Calculations on trigonal FeSn₂(CN)₆ (P-3) with r2SCAN+rVV10 yield a m*_DOS (electrons) of 5.0 m0, a N_C (300 K) of 2.8e+20 cm⁻³, a spacing of the two lowest CBs of 0.07 eV, an effective mass (holes) of 2.8 m0, a m_h* (DOS) of 2.9 m0 and an effective density of states in the valence band at 300 K of 1.3e+20 cm⁻³.

With r2SCAN+rVV10, we obtain for monoclinic K₃Y₂NpS₆ (C2/m) a m*_DOS (electrons) of 1.4 m0, a N_C (300 K) of 4.2e+19 cm⁻³, a CB1–CB2 separation within the CBM spin channel of 0.24 eV, an effective mass (holes) of 9.4 m0, a m_h* (DOS) of 7.7 m0 and an effective density of states in the valence band at 300 K of 5.3e+20 cm⁻³.

Calculations on tetragonal Na₂WS₄ (I-42m) with r2SCAN+rVV10 yield a m*_DOS (electrons) of 0.77 m0, a N_C (300 K) of 1.7e+19 cm⁻³, a spacing of the two lowest CBs of 0.27 eV, an effective mass (holes) of 1.1 m0, a m_h* (DOS) of 1.7 m0 and an effective density of states in the valence band at 300 K of 5.4e+19 cm⁻³.

With r2SCAN+rVV10, we obtain for cubic Rb₆MgBr₈ (Fm-3m) a m*_DOS (electrons) of 0.44 m0, a N_C (300 K) of 7.2e+18 cm⁻³, a spacing of the two lowest CBs of 1.60 eV, an effective mass (holes) of 4.5 m0, a m_h* (DOS) of 12 m0 and an effective density of states in the valence band at 300 K of 1.1e+21 cm⁻³.

Calculations on trigonal RbZnCrCl₆ (P312) with r2SCAN+U+rVV10 yield a m*_DOS (electrons) of 10 m0, a N_C (300 K) of 7.9e+20 cm⁻³, a CB1–CB2 separation within the CBM spin channel of 0.00 eV, an absolute energy difference between the majority- and minority-spin conduction band edges of 1.10 eV, an effective mass (holes) of 12 m0 and a m_h* (DOS) of 7.8 m0.

With r2SCAN, we obtain for monoclinic Tl₂Pb₂NpO₆ (C2/m) a m*_DOS (electrons) of 0.66 m0, a N_C (300 K) of 1.3e+19 cm⁻³, a CB1–CB2 separation within the CBM spin channel of 0.21 eV, an absolute energy difference between the majority- and minority-spin conduction band edges of 0.14 eV, an effective mass (holes) of 39 m0 and a m_h* (DOS) of 14 m0.

Calculations on pyrochlore samarium stannate with r2SCAN yield a m*_DOS (electrons) of 0.35 m0, a N_C (300 K) of 5.2e+18 cm⁻³, a spacing of the two lowest CBs of 1.53 eV, an effective mass (holes) of 1.9 m0, a m_h* (DOS) of 4.4 m0 and an effective density of states in the valence band at 300 K of 2.3e+20 cm⁻³.

Calculations on K2WO2F4 (C2/m) with r2SCAN yield a m*_DOS (electrons) of 21 m0, a N_C (300 K) of 2.3e+21 cm⁻³, a spacing of the two lowest CBs of 1.52 eV, an effective mass (holes) of 22 m0, a m_h* (DOS) of 23 m0 and an effective density of states in the valence band at 300 K of 2.7e+21 cm⁻³.

With r2SCAN+U, we obtain for orthorhombic chromium dichloride (Pnnm) a m*_DOS (electrons) of 8.5 m0, a N_C (300 K) of 6.2e+20 cm⁻³, a CB1–CB2 separation within the CBM spin channel of 0.00 eV, an effective mass (holes) of 5.4 m0, a m_h* (DOS) of 6.4 m0 and an effective density of states in the valence band at 300 K of 4.1e+20 cm⁻³.

Calculations on rhombohedral barium metastannate (R-3) with r2SCAN yield a m*_DOS (electrons) of 0.40 m0, a N_C (300 K) of 6.3e+18 cm⁻³, a spacing of the two lowest CBs of 2.71 eV, an effective mass (holes) of 3.2 m0, a m_h* (DOS) of 11 m0 and an effective density of states in the valence band at 300 K of 9.7e+20 cm⁻³.

Calculations on CaYSe2F (P4/nmm) with r2SCAN yield a m*_DOS (electrons) of 0.78 m0, a N_C (300 K) of 1.7e+19 cm⁻³, a spacing of the two lowest CBs of 0.45 eV, an effective mass (holes) of 1.1 m0, a m_h* (DOS) of 7.0 m0 and an effective density of states in the valence band at 300 K of 4.7e+20 cm⁻³.

With r2SCAN, we obtain for Rb3K4AgF8 (C2/m) a m*_DOS (electrons) of 0.71 m0, a N_C (300 K) of 1.5e+19 cm⁻³, a spacing of the two lowest CBs of 2.49 eV, an effective mass (holes) of 37 m0, a m_h* (DOS) of 22 m0 and an effective density of states in the valence band at 300 K of 2.7e+21 cm⁻³.

With r2SCAN+rVV10, we obtain for monoclinic BaPTe₃ (P2₁/c) a m*_DOS (electrons) of 1.7 m0, a N_C (300 K) of 5.7e+19 cm⁻³, a spacing of the two lowest CBs of 0.08 eV, an effective mass (holes) of 1.4 m0, a m_h* (DOS) of 2.0 m0 and an effective density of states in the valence band at 300 K of 7e+19 cm⁻³.

Calculations on triclinic MnFe(BO₃)₂ (P-1) with r2SCAN+U yield a m*_DOS (electrons) of 1.0 m0, a N_C (300 K) of 2.5e+19 cm⁻³, a CB1–CB2 separation within the CBM spin channel of 1.12 eV, an absolute energy difference between the majority- and minority-spin conduction band edges of 2.63 eV, an effective mass (holes) of 1.2 m0 and a m_h* (DOS) of 0.92 m0.

Calculations on monoclinic CoHC₅O₄ (C2/m) with r2SCAN yield a m*_DOS (electrons) of 0.88 m0, a N_C (300 K) of 2.1e+19 cm⁻³, a CB1–CB2 separation within the CBM spin channel of 0.35 eV, an absolute energy difference between the majority- and minority-spin conduction band edges of 0.25 eV, an effective mass (holes) of 7.7 m0 and a m_h* (DOS) of 4.2 m0.

Calculations on triclinic NaTc₂Br₈ (P-1) with r2SCAN+rVV10 yield a m*_DOS (electrons) of 4.9 m0, a N_C (300 K) of 2.7e+20 cm⁻³, a CB1–CB2 separation within the CBM spin channel of 0.08 eV, an effective mass (holes) of 16 m0, a m_h* (DOS) of 11 m0 and an effective density of states in the valence band at 300 K of 9.5e+20 cm⁻³.